DFT results

* monoclinic HfO2(010) with molybdenum(110) top and bottom electrodes, Mo atom (bonded to 1 H at 1.78 Å and 10 Mo at 2.69 to 3.15 Å; bonded to the added H; in the electrode's outer plane) at H on O's site (1.8 Å into the monoclinic HfO2(010) from the electrode's outer plane) in a stack: PBEsol ΔSCF on r²SCAN geometries (remark: atoms' shifts narrowly missed their lab check; one small model of the interface; atoms move off their sites) Mo 3d5/2 XPS peak position in binding energy (EF = 0, calibrated to one measured peak) 228.00 eV, Mo 3d XPS peak shift on the binding-energy scale, measured from the mean position inside the defect-free electrode -0.18 eV, molybdenum 3d chemical shift excluding final-state screening, referred to the average photoemission line inside the electrode when the defect is not present -0.13 eV, Mo 3d final-state shift vs. the mean peak position in the electrode interior in the absence of the defect -0.05 eV